| formula | space group | method | remark | result |
|---|---|---|---|---|
| EuF$_{4}$Mg | Cmc2$_{1}$ | DFT-PBE | - | site magnetic moment (max.) 6.75 μB; magnetisation μ$_{0M}$ 0.97 T; energy of the lowest non-ferromagnetic order relative to the ferromagnetic state 0.0 meV per magnetic atom |
| B$_{2}$LaMn$_{2}$ | I4/mmm | DFT-PBE | - | site magnetic moment (max.) 1.47 μB; magnetisation μ$_{0M}$ 0.50 T; Fermi-level spin polarization magnitude 14 %; energy of the lowest non-ferromagnetic order relative to the ferromagnetic state 22.5 meV per magnetic atom |
| Co$_{4}$FePr | Cmmm | DFT-r2SCAN | 4f moments left out | site magnetic moment (max.) 2.87 μB; magnetisation μ$_{0M}$ 1.18 T; Fermi-level spin polarization magnitude 65 %; energy of the lowest non-ferromagnetic order relative to the ferromagnetic state 158 meV per magnetic atom |
| BeFeNaO$_{3}$ | Cc | r2SCAN+U | - | site magnetic moment (max.) 3.72 μB; magnetisation μ$_{0M}$ 0.00 T; energy of the lowest non-ferromagnetic order relative to the ferromagnetic state -89 meV per magnetic atom |
| Co$_{3}$Fe$_{3}$Ta$_{2}$ | P$\bar{4}$m2 | DFT-r2SCAN | - | site magnetic moment (max.) 3.17 μB; magnetisation μ$_{0M}$ 1.39 T; Fermi-level spin polarization magnitude 46 %; energy of the lowest non-ferromagnetic order relative to the ferromagnetic state 100 meV per magnetic atom |
| Co$_{2}$SiZn | Fm$\bar{3}$m | DFT-r2SCAN | - | site magnetic moment (max.) 0.63 μB; magnetisation μ$_{0M}$ 0.00 T; Fermi-level spin polarization magnitude 0.0 %; energy of the lowest non-ferromagnetic order relative to the ferromagnetic state -30 meV per magnetic atom |
| BaCuLaMnO$_{6}$ | F$\bar{4}$3m | DFT-r2SCAN | - | site magnetic moment (max.) 2.49 μB; magnetisation μ$_{0M}$ 0.00 T; energy of the lowest non-ferromagnetic order relative to the ferromagnetic state -25.8 meV per magnetic atom |
| AgBiCr$_{2}$O$_{6}$ | Imm2 | DFT-r2SCAN | - | site magnetic moment (max.) 2.08 μB; magnetisation μ$_{0M}$ 0.43 T; Fermi-level spin polarization magnitude 95 %; energy of the lowest non-ferromagnetic order relative to the ferromagnetic state 46 meV per magnetic atom |